formula; space group; system; functional; remark; result
Al5InSrBa4; P-6m2; -; HSE06; -; density of states within about 0.4 eV of the Fermi energy 0.530 states/eV per atom
monocalcium aluminate; P2_1/m; cadmium dopant on a calcium site (Cd_{Ca}), 1 in 4; HSE06; -; "computed max. energy gap near E_F 5.573 eV; computed E_gap (HOMO-LUMO) 5.573 eV"
CuRh5Fe4 (101) surface; P4/mmm; 8.8 Å film; r2SCAN; -; "density of states within about 0.2 eV of the Fermi energy 0.493 states/eV per atom; degree of spin polarisation around E_F -51.51 %; highest spin moment of any atom 3.520 Bohr magnetons"
AgZr2Sc6; -; (10-10)-oriented film, about 15 Å thick (on the ordered crystal's own axes), with Lu for the outermost Sc; HSEsol; -; WF 3.64 eV
ZnAgPtSc (110) surface; F-43m; 11.3 Å film; PBEsol; -; computed energy gap 0.00 eV
ZnAuPdSc; F-43m; -; HSE06; doubtful: it includes the strain energy of another functional's geometry; formation energy per atom -0.78 eV/atom
PbCdSn2Te4; C2/m; (010) surface, 4.4 Å film; r2SCAN; -; ionization potential 4.90 eV
C38-type manganese aluminum germanide; -; mercury dopant on an aluminum site (Hg_{Al}), 1 in 8; r2SCAN; -; "unit cell dimension a 3.883 Å; lattice parameter c 6.027 Å; ⟨d⟩ from the doped site to its 9 NNs 2.769 Å; relative change in mean atomic volume 2.102 %"
Ir2FeW (100) surface; I4/mmm; 7.7 Å film; mBEEF; -; net spin moment 0.61 μB/atom
WTa2Zr2C5; Cm; neutral vacant carbon site (Va_{C}) (site 3 of 5), 30-atom cell, from the pure elements; PBEsol; -; formation energy 0.77 eV
SiAsS; P-1; -; HSE06+D3; -; computed energy gap 2.01 eV
BiLa6O12; R-3; -; SG4; -; density of states within about 0.4 eV of the Fermi energy 0.850 states/eV per atom
Ru2USi2; I4/mmm; -; HISS; not the ground state; net spin moment 0.41 μB/atom
RbKCs2Te6; Cm; -; vdW-DF-cx; -; "hole effective mass (harmonic mean over directions) 0.562 m0; ΔE_mix vs. Cmc21 CsRbTe3 and Cmc21 CsKTe3 0.609 meV/atom"
SiSSe; P-1; oxygen dopant on a sulfur site (O_{S}), 1 in 12; HSE06+D3(BJ); -; "computed max. energy gap near E_F 3.687 eV; computed E_gap (HOMO-LUMO) 3.687 eV"
BaSrZn2SiSn; P3m1; neutral zinc-on-tin antisite (Zn_{Sn}), 24-atom cell; PBEsol; -; density of states within about 0.4 eV of the Fermi energy 0.424 states/eV per atom